Calculated properties

Ba3Tm2ReO9 (P-3m1) | r²SCAN | electric field gradient (EFG) Vzz at rhenium nuclei -20.8 ×10²¹ V/m² | asymmetry parameter of the electric field gradient at Re 0.00 | Re quadrupolar coupling constant CQ (absolute value) 976 MHz | highest Re NQR frequency 293 MHz
Sr4RhI3 (P2/c) | r2SCAN+rVV10 | N(EF) with SOC 0.35 per eV per atom